- TaSi2 (P6222), randomly placed interstitial O atoms, 12.2 per 100 lattice sites: r²SCAN on PBEsol geometries (remark: the interstitials may not be on their most stable site) g(E_F), electronic density of states per atom at the Fermi level 0.29 states/(eV atom)
- beta-Si3N4 (No. 176), nitrogen vacancy adjacent to a phosphorus dopant on a silicon site, charge -3, spin 1/2, on the N site with 3 Si at a mean 1.74 Å, about Cs symmetry, nucleus: Si with 4 N at 1.62 to 1.77 Å, 3.41 Å from the atom with the most spin: r²SCAN on HSE06 geometries (remark: its atoms moved far from the named sites) spin density integrated over the atom's Voronoi cell -0.001 electrons
- amorphous SiO2, one Ar atom, at one cell's bottleneck, in a ring of 8 Si and 8 O atoms, centred 2.03 Å from the nearest atom of the undisturbed glass, closest contact Ar to O 2.62 Å: PBE0-D3(BJ) on r²SCAN+rVV10 geometries (remark: not checked against measurements; a learned potential made the glass) E_TS − E_gas for permeation (TS: highest point of the easiest path through the glass, gas: free-gas reference state) 1.22 eV, E_TS − E_min for diffusion (TS: highest point of the easiest path through the glass, min: lowest-energy site) 1.48 eV
- amorphous InGaZnO4 generated with a cooling rate of 270 K/ps, Ga atom (bonded to 5 O; 3.47 Å from the defect) at an O vacancy (charge 0; the missing O was bonded to 2 In and 2 Zn; nearest metals Zn at 1.5 Å, Zn at 1.9 Å, In at 1.9 Å, In at 2.4 Å and Ga at 3.5 Å): r2SCAN meta-GGA (remark: not checked against measurements; a learned potential made the glass; with the core hole its sign may differ) ΔE_B(Ga 1s, initial state) with respect to the pristine-film Ga average -0.14 eV, Ga 1s binding energy shift in the initial-state approximation, relative to the same atom without the defect 0.13 eV
- tetragonal PbTiO3 (P4mm), Co on Pb's site: r²SCAN with HSE06 band edges (remark: less sure for a partly filled d or f shell; the host's gap is unsure; this method missed its lab check) (+1/0) thermodynamic transition level above the valence band edge 1.28 eV, (+1/0) thermodynamic transition level below the conduction band edge 1.77 eV, (0/−1) thermodynamic transition level above the valence band edge 2.35 eV, (0/−1) thermodynamic transition level below the conduction band edge 0.70 eV
- clean Co(0001), Si atom (in C2H6Si; bonded to 2 C, and to 2 Co of the surface) of the adsorbed product of the step SiMe3* → SiMe2* + Me* (earlier: SiMe3(NMe2) dissociates at its bond to NMe2), at a coverage of 1.19/nm²: RPBE ΔSCF on r²SCAN+rVV10 geometries (remark: its lab check passed, but had no case like this; the product may have lower forms) binding energy of the Si 2p3/2 photoemission line (zero at the Fermi level, calibrated using one measured line) 99.18 eV
- hydroxylated (0001) surface of hexagonal La2O3 with 10.0 OH groups per nm², surface O atom (bonded to 5 La; 3.2 Å below the surface's top heavy atom; one of 4 alike): r²SCAN ΔSCF on r²SCAN+rVV10 geometries (remark: its lab check passed, but had no case like this; one of several forms of this termination; the surface is metastable, as it has a lower form; a little less sure, as it converged slowly) O 1s CEBE (vs. vacuum, calibrated to one measured line) 531.90 eV
- monoclinic ZrO2, rhenium dopant on a zirconium site, total magnetic moment 1 μB for q = -2 and 0 μB for q = -3: DD-r²SCAN (remark: one charge is never the lowest (negative U); the spin is unsure; one vibration describes it poorly; such barriers missed their lab check, and real ones can be far lower) ΔE_b for electron capture, q = -2 (classical, from potential energy curves along the configuration coordinate) 0.12 eV, E_b (Marcus), electron capture, q = -2 0.03 eV